LiInSiO4 (space group Pnma) by r2SCAN -> magnitude of C<sub>Q</sub>(In) 143 MHz, highest NQR transition frequency for In 23.2 MHz, electric field gradient V<sub>zz</sub> at Si -2.45 ×10²¹ V/m², asymmetry parameter of the electric field gradient at Si 0.76